Calculated properties

Within ωB97M-V//ωB97X-D3(BJ), ReO2F3⁻(g) → ReO2F2(g) + F⁻(g) (remark: not checked against measurements) is found to have a ΔE of dissociation at 0 K of 3.86 eV.

Within ωB97M-V//ωB97X-D3(BJ), the gas-phase dissociation BCl2(NHMe)⁻ → BCl(NHMe) + Cl⁻ (remark: not checked against measurements; the ion is at best metastable; a dipole-bound anion wouldn't show in this basis) is found to have a ΔE of dissociation at 0 K of 0.97 eV.

the gas-phase dissociation HCS⁻ → CH⁻ + S was studied in ωB97M-V//ωB97X-D3(BJ) (remark: not checked against measurements), where its ΔE of dissociation at 0 K equals 5.70 eV.

the gas-phase dissociation ScH2(OH)⁻ → ScH2⁻ + OH was studied in ωB97M-V//ωB97X-D3(BJ) (remark: not checked against measurements; spin-contaminated), where its ΔE of dissociation at 0 K equals 5.44 eV.